Computed values

Within LDA, antiperovskite Ca₃NBi is found to have a Hill-averaged shear modulus G_H of 54.66 GPa, a VRH Young's modulus of 128.2 GPa, a C11 of 139.8 GPa, a C12 of 28.05 GPa and a C44 of 53.88 GPa. Within MACE-MPA-0 (machine-learned potential), VWCrN₃ (P3m1) is found to have a Hill-averaged shear modulus G_H of 127.0 GPa, a VRH Young's modulus of 332.6 GPa, a C11 of 494.6 GPa, a C12 of 222.8 GPa, a C13 of 178.7 GPa and a C33 of 468.4 GPa. Within MACE-MPA-0 (machine-learned potential), ZrTa₂N₃ (I4/mmm) is found to have a Hill-averaged shear modulus G_H of 109.0 GPa, a VRH Young's modulus of 295.7 GPa, a C11 of 508.2 GPa, a C12 of 346.9 GPa, a C13 of 233.3 GPa and a C33 of 461.9 GPa. ordered Sc₀.₅In₀.₅N (P4/mmm) was studied in r²SCAN, where its Hill-averaged shear modulus G_H equals 126.5 GPa, its VRH Young's modulus equals 312.8 GPa, its C11 equals 395.7 GPa, its C12 equals 75.66 GPa and its C13 equals 130.9 GPa.